DFT-r2SCAN predicts that ZnAl₂O₄ spinel has a r2SCAN λep at 0.05 e⁻/atom doping of 0.332, an α²F-weighted log-average phonon energy from r2SCAN with 0.05 excess electrons per atom of 40.8 meV, a r2SCAN-based critical temperature for superconductivity in anisotropic theory under n-type doping of 0.05 electrons per atom of 0.5 K and a Tc at 0.05 e/atom electron doping (r2SCAN) of 0.5 K.